1. aqueous cleavage of the Si-N bond of SiF3-NHSiH3 (a cluster model of silicon nitride) by NH2OH (by its O), associative pathway, 3 additional explicit waters, etchant concentration 1 mol/L: ωB97M-V/SMD//B3LYP-D4 (remark: this method missed its lab check; in ωB97M-V/SMD it lies below a neighboring minimum, so is no barrier from that side) G_rel (TS5, H transfer, 25 °C, zero at separated reactants) -18.6 kJ/mol
2. MoOI2 adsorbed on the Mo (111) facet: r²SCAN+rVV10//rev-vdW-DF2 (remark: the same calculation in rev-vdW-DF2 missed its lab check; a bond is so stretched that an adsorbate may be little more than its pieces) adsorption energy (negative values indicate binding) -7.73 eV, reaction energy to form it from solid molybdenum and gaseous HI, H2O and H2 -6.93 eV
3. 1,2,4-triazole adsorbed on amorphous HfO2 with 6.7 OH per nm², intact molecule, surface coverage 0.84 nm^-2: r²SCAN+rVV10 (remark: not checked against measurements; one small patch, and a learned potential made the glass) E_ads (negative for stable adsorption) -1.51 eV
4. TiO2 (anatase, 8 f.u. cell, 5 Ge in place of Ti), space group P2, single quasi-random configuration, relaxed stress-free cell: HSE06 on r²SCAN+rVV10 geometries (remark: not checked against measurements) calculated VBM–CBM gap 4.41 eV
5. amorphous SiO2 with 4.1 OH per nm², surface O atom (bonded to H and Si, and to Si of the adsorbate; donating an H bond to O; 0.1 Å below the adsorbate-free surface's top heavy atom) beside intact adsorbed SiCl2, coverage 0.69 per nm²: r²SCAN ΔSCF on r²SCAN+rVV10 geometries (remark: its lab check passed, but had no case like this; one small patch, and a learned potential made the glass; the surface is metastable, as it has a lower form; at best metastable, as a reacted form is lower) O 1s XPS binding energy referred to the vacuum level of the surface before adsorption and calibrated to a single measured peak 539.13 eV, XPS chemical shift of O 1s from the substrate component 0.93 eV, initial-state part of BE(O 1s) − BE(substrate O 1s) 1.09 eV, final-state contribution to the O 1s core-level shift relative to the substrate peak -0.16 eV
6. atomic Cl adsorbed on Ge(111), with one H on each top Ge atom, coverage 0.80 per nm², reacted: HCl (with H from the surface, unbound): ωB97M-V//r²SCAN+rVV10 (remark: not checked against measurements; other products may be lower) reactive adsorption energy from the gas (negative if exothermic) -1.37 eV
7. a 2-atom Re cluster on bare α-Al2O3(0001), unreacted with the surface: rev-vdW-DF2 (remark: the same calculation in r2SCAN+rVV10 missed its lab check; the flat form isn't level) energy of the heaped or upright form less the flat-lying form 0.74 eV
8. reduced-density amorphous InGaZnO4 (ρ = 5.24 g cm⁻³), O atom (bonded to 1 In and 2 Ga; 3.94 Å from the defect) at an O vacancy (charge 0; the missing O was bonded to 1 In, 1 Ga and 1 Zn; nearest metals Ga at 1.5 Å, In at 1.9 Å, Zn at 3.0 Å, Zn at 3.4 Å and Zn at 3.7 Å): HSE06 on r²SCAN geometries (remark: such values missed their lab check; a learned potential made the glass) C_Q(¹⁷O) 4.22 MHz
9. HI adsorbed on TiN(111) with a full monolayer of NH at the next N lattice sites, coverage 1.08 per nm², reacted: split into I (unbound) and H (on N), 1 I-H bond opened: r²SCAN+rVV10 (remark: not checked against measurements; an idealized termination; other products may be lower) reactive adsorption energy from the gas (negative if exothermic) -1.16 eV
10. NiAl (Pm-3m), randomly placed interstitial N atoms, 6.1 per 100 lattice sites: LDA on PBEsol geometries electronic density of states at the Fermi energy, N(EF) 0.37 states/(eV atom)
11. β-silicon nitride, pair made of interstitial O and interstitial O (O_i–O_i), charge -1, spin 1/2, about C1 symmetry, nucleus: N with 1 N at 1.36 Å and 2 Si at 1.71 to 2.14 Å, part of the defect and with the most spin: HSE06 hybrid DFT a_iso(¹⁴N) 43.8 MHz, b(¹⁴N) in A∥ = a + 2b 38.4 MHz, CQ(¹⁴N) -4.64 MHz, asymmetry parameter of the electric-field-gradient (EFG) tensor 0.40, atomic spin population (Voronoi partitioning) 0.684 electrons, s contribution to the site's PAW-sphere spin magnetisation 0.024 electrons
12. hydroxylated w-ZnO(0001) with a bridging OH coverage of 5.6 nm⁻², C atom (in C5H7O2; bonded to O and 2 C; one of 2 alike) of reacted acetylacetone (enol) (split into C5H7O2 (on Zn) and H (on O)), at a coverage of 0.92/nm²: PBEsol ΔSCF on r²SCAN+rVV10 geometries (remark: not checked against measurements; the slab has an unscreened polarization field; other products may be lower; less sure, as electrons probably drifted into a level that the hole pulls down) C 1s CLS (ref. C in gas-phase acacH, bonded to O and 2 C, heavy-neighbour distances 1.25, 1.43 and 1.50 Å) -2.51 eV
13. bare (0001) face of ruthenium, reaction Ru(EtCp)2 → C14H17Ru* + H* (by C-H scission; Ru(EtCp)2 = bis(ethylcyclopentadienyl)ruthenium) at a full inhibitor layer of isopropanol (bound by iPrOH → C3H7O* + ½ H2; 3.8 per nm²), lateral cell area 1.57 nm², under 10 Pa of gas: transition-state theory on optB88-vdW//r²SCAN+rVV10 (remark: not checked against measurements; an unconfirmed saddle; assumes that the H is carried off; the inhibitors move aside, over an unknown barrier; with estimated vibrations) base-10 logarithm of the per-site net rate in s⁻¹ at 150 °C, assuming no competing reactions -5.7, base-10 logarithm of the per-site net rate in s⁻¹ at 250 °C, assuming no competing reactions -4.9, base-10 logarithm of the per-site net rate in s⁻¹ at 350 °C, assuming no competing reactions -4.3
14. missing O atom near the interface of amorphous HfO2 with amorphous InGa3Zn2O8, d = 1.7 Å from interface 2 into a-InGa3Zn2O8, first shell 2 Ga / 1 In / 1 Zn: HISS (remark: one site in one model; shallow levels aren't counted; a nearby site is lower; a lower state of another sort isn't counted; includes a wider rearrangement of the stack; a lower structure may be missing) most stable defect charge state with the Fermi energy at the amorphous InGa3Zn2O8 valence-band edge 2 e, stable charge q with the Fermi energy at the amorphous InGa3Zn2O8 conduction-band edge 0.00 e
15. gaseous WCl4(OH), name: tetrachloro(hydroxo)tungsten: ωB97X-D3(BJ) shortest center-to-ligand W-Cl distance 2.242 Å, center-to-ligand d_max(W–Cl) 2.327 Å, W–O distance 1.841 Å, narrowest Cl–W–Cl angle 90 °, largest chlorine–tungsten–chlorine bond angle 177 °, minimum Cl-W-O angle 88 °
16. the reactant complex of the gas-phase abstraction HfI4 + H → HfI3 + HI, doublet: ωB97X-D3(BJ) d(Hf–I) for the bond broken by the reaction 2.73 Å, Hf-I Mayer bond order (bond broken by the reaction) 0.93, H–I separation for the bond created by the reaction 2.16 Å, Mayer bond index of the H-I bond that the reaction creates 0.31
17. 4H-silicon carbide (P63mc), carbon divacancy (VC–VC), both on k sites of C, spin moment 1 μB in charge state +1 and 0 μB in charge state 0: HISS + one-dimensional multiphonon theory with HSE06 coupling (remark: from an extrapolated curve; other routes probably dominate; such values missed their lab check badly, and real capture can be far faster) electron capture cross-section σn at 300 K via direct multiphonon emission, defect charge q = +1 before capture 9.5e-20 cm², direct nonradiative multiphonon hole capture cross section at T = 300 K, initial charge state 0 5.4e-23 cm²
18. reaction Al(Me-amd)(C2H5)2* → Al(Me-amd)(C2H5)* + C2H5* on Al-terminated θ-CuAl2(001), Me-amd: N,N'-dimethylacetamidinate: r²SCAN+rVV10//rev-vdW-DF2 (remark: the same calculation in rev-vdW-DF2 missed its lab check; the saddle has no imaginary mode on a rigid slab) Ea from the adsorbed reactant 0.50 eV, apparent activation barrier, referenced to the gas-phase reactant -1.50 eV
19. Σ7 (111) twist grain boundary in fluorite CoSi2: r2SCAN meta-GGA (remark: may include another fault beside the boundary; a lower structure may exist) site-to-nucleus distance of the largest interstitial site 2.29 Å
20. gaseous MoBr3: PBE0-D3(BJ) Mo-L bond length (L bound through Br) 2.381 Å, q_IAO of the central Mo 0.90 e, net atomic charge of the central molybdenum atom by Bader partitioning 1.39 e
21. Ti6Si2B (P-62m), r2SCAN structure: PBEsol + Boltzmann transport with a constant relaxation time (remark: the same calculation in r2SCAN missed its lab check on Hall coefficients for a constant mean free path; so anisotropic that a polycrystal's value can lie far from the mean) normal Hall coefficient at 295 K (low field along a, negative for n-type conduction) 1.83 ×10⁻¹⁰ m³/C, ordinary weak-field Hall coefficient at 295 K with the field along the c axis (negative for electron-like carriers) 7.64 ×10⁻¹⁰ m³/C, ordinary ⟨RH⟩ (295 K, B → 0, orientation average) 3.77 ×10⁻¹⁰ m³/C
22. amorphous indium gallium oxide with an atomic In:Ga ratio of 3:1, In atom (neighbours O at 2.17, 2.24, 2.24, 2.24 and 2.31 Å; nearest metal Ga at 2.96 Å; 1.95 Å from the defect) with the most spin in its sphere at an O vacancy holding one H (charge 0; as H on metal; the missing O was bonded to 4 In; nearest metals In at 1.9 Å, In at 2.0 Å, In at 2.4 Å, In at 3.8 Å and In at 3.8 Å): LAK on r²SCAN geometries (remark: a learned potential made the glass; it may ionize in a larger cell; this form is never the stable one in HSE06) atomic s spin population ρs in the PAW sphere 0.141 electrons, on-site p spin magnetisation within the PAW radius 0.068 electrons, d-orbital spin population in the atom's PAW sphere 0.003 electrons
23. otherwise hydrogen-covered silicon (001)-(2×1) surface with a germanium top layer, reaction SiHCl* → Si* + HCl(g) (elimination from an adsorbed fragment; the group's Cl leaves with one of its own H atoms) bridging the two atoms of one dimer (Ge and Ge), 2.36 nm² surface cell: r²SCAN+rVV10 zero-point vibrational energy correction to the barrier height -0.12 eV, ΔZPE of reaction (to separated products) -0.08 eV
24. isolated neutral Ne–Ag atom pair, lowest potential curve found, separated-atom asymptote set to zero: scalar-relativistic CCSD(T) (remark: not checked against measurements) two-body interaction energy at 1.8 Å separation 2.456 eV, two-body interaction energy at 2 Å separation 1.149 eV, two-body interaction energy at 2.2 Å separation 0.566 eV, two-body interaction energy at 2.4 Å separation 0.289 eV, two-body interaction energy at 2.6 Å separation 0.149 eV, two-body interaction energy at 2.8 Å separation 0.076 eV
25. the reaction SiHI2* → SiHI* + I* on Si-terminated tetragonal MoSi2(112): RPBE//rev-vdW-DF2 (remark: not checked against measurements) surface reaction energy ΔE, each adsorbate in its own cell -0.45 eV
26. the gas-phase dissociative electron attachment e⁻ + ZrCl3(OtBu) → ZrCl2(OtBu) + Cl⁻: r²SCAN-D4//ωB97X-D3(BJ) (remark: not checked against measurements) thermodynamic threshold energy at 0 K 1.48 eV
27. Cl at the metal/ceramic-type coincidence boundary joining Cu(111) to the Si-terminated (111) face of 3C-SiC, 1 solute per 0.72 nm², 13:9 surface unit cell match, twist angle 13.9°, SiC strain -1.4% and -1.4%: GGA-PBEsol (remark: the same calculation in r2SCAN missed its lab check; an idealized interface, with no sites tried inside the SiC; the conductor would break within itself first) Rice-Wang strengthening energy per solute atom (positive = strengthening, negative = embrittling), solute remaining on the Cu surface -2.24 eV
28. gas-phase protolysis Ti(N(CH3)2)4 + CH3OH → Ti(N(CH3)2)3(CH3O) + HN(CH3)2: ωB97X-D3(BJ) ΔS‡(298 K, 1 bar) relative to separated reactants on the singlet surface -186.0 J/(mol K), zero-point energy correction to the activation enthalpy from separated reactants (singlet pathway) 0.2 kJ/mol
29. AgCl(100), top Ag atom (originally bonded to 4 Cl) carrying 1 NH3, 1.81 nm² cell: r²SCAN+rVV10 (remark: the whole slab distorted, so it may not be the real surface) Ag Bader charge 0.57 e, total net charge on the ligands (Bader) 0.15 e, displacement of the Ag atom away from the surface -0.17 Å, d_min(Ag–surface) 2.44 Å, no. of Ag-surface bonds left 1
30. amorphous In-Ga-Zn oxide (In:Ga:Zn = 3:1:1), O atom (bonded to 2 In and 2 Zn; 3.07 Å from the defect) at interstitial H (charge +1; as a hydroxyl; nearest metals In at 2.5 Å, Zn at 2.6 Å, In at 2.8 Å, In at 2.8 Å and Zn at 2.8 Å): HSE06 on r²SCAN geometries (remark: such values missed their lab check; a learned potential made the glass; includes a lasting rearrangement of the glass) C_Q(¹⁷O) 3.57 MHz
31. H3O⁺-mediated Ga–As bond hydrolysis in Ga(OH)2(H2O)–AsH2 (GaAs cluster model) in aqueous solution, no further explicit waters, etchant at 1 mol/L, hydrolysis: ωB97M-V/SMD//B3LYP-D4 (remark: this method missed its lab check; the metal has fewer neighbors than in many solids, so may react far more easily than its film; the metal may hold too few waters; with so few waters the separated reactants lie too high, so the etchant seems too reactive; ωB97M-V's barriers on metals are below measured ones) free energy of activation ΔG_act (25 °C, max. rise from reactants or any prior minimum) 79.1 kJ/mol, log10(k_Eyring/s⁻¹) per bond at 25 °C with 1 mol/L etchant -1.1
32. wurtzite GaN (P63mc), Ir on Ga's site, net spin 2 μB at charge 0 and 3 μB at charge -1: HISS mass-weighted lattice relaxation ΔQ between the 0 and -1 charge states 2.17 amu^½ Å, largest atomic displacement between the 0 and -1 charge states 0.23 Å